Computed values

Within band alignment in G0W0 (on r2SCAN's bands), the BaNd2O7Sc2 (001) surface [P4_2/mnm, no. 136] (remark: from the mean of two faces 1.4 eV apart; 4f levels left out) is found to have a G0W0 ionization potential of the most stable surface of 5.72 eV and an electron affinity χ of the lowest-energy surface from G_0W_0 of -0.22 eV.
Within BEEF-vdW, on RPBE's structures, the CuGa2Pr (131) surface [Cmmm, no. 65] is found to have a H adsorption energy (BEEF-vdW) of -0.27 eV, a S adsorption energy (BEEF-vdW) of -2.19 eV and a ΔE_H* − ΔE_S* from BEEF-vdW of 1.92 eV.
N16RhY7Zr8 [P-1, no. 2] was studied in DFT-r2SCAN, where its crystal density equals 6.68 g/cm3, its formation energy with respect to competing phases equals 74 meV atom⁻¹, its cohesive energy (E_coh) equals 6.72 eV per atom and its density of states at the Fermi level equals 0.26 per eV per atom.
Within r2SCAN+U, the (010) surface of Ba8Ca8CrMo7F56 [P1] is found to have a surface formation energy of 0.57 J m⁻².
Within DFT-r2SCAN, GeNZr2 [P6_3/mmc, no. 194] is found to have a crystal density of 7.04 g/cm3, a formation energy with respect to competing phases of 138 meV atom⁻¹, a cohesive energy (E_coh) of 6.29 eV per atom and a density of states at the Fermi level of 0.39 per eV per atom.
Ra2Mg16Ga [R3m] (compare: mixture) was studied in LDA against the same mixture, where its energy above the competing phase assemblage in the local-density approximation equals 12 meV atom⁻¹.
Within HSE06+D3, CuGaHg2Te4 [Pmn2_1, no. 31] is found to have a cell volume per atom of 29.6 Å^3/atom.
Within DFT-r2SCAN, Bi2LaNi [P4/nmm, no. 129] is found to have a formation energy of -0.62 eV per atom.
the Al5V4 (20-1) surface [C2/m, no. 12] was studied in DFT-r2SCAN, where its surface formation energy equals 1.83 J m⁻².
Within DFT-HSE06, Be2GeP4Si [I-4, no. 82] is found to have a calculated minimum direct band gap of 1.94 eV.
CuGd3O6 [P-1, no. 2] was studied in r2SCAN+U+rVV10, where its crystal density equals 7.94 g/cm3 and its formation energy with respect to competing phases equals 23 meV atom⁻¹.
NZr2 [P-31m, no. 162] was studied in DFT-r2SCAN, where its net magnetic moment μ equals 0.00 μB per atom.